PBEsol ΔSCF on r2SCAN+rVV10 geometries predicts that a surface Hf atom (bonded to 6 O, and to Cl of the adsorbate; 1.2 Å below the adsorbate-free surface's top heavy atom) beside the adsorbed product of the step O-H* + Si2Cl6 → O-Si(SiCl3)Cl2* + HCl (SiCl3 = trichlorosilyl) on hydroxylated monoclinic HfO2(001) surface (7.6 bridging OH/nm²) (coverage 0.95 per nm²) (remark: its lab check passed, but had no case like this; its calibration, in a metal, may not carry over; the product may have lower forms; less sure for a transition metal in a compound) has a Hf 4f7/2 binding energy (referenced to the vacuum level of the adsorbate-free surface, calibrated to one measured line) of 21.35 eV.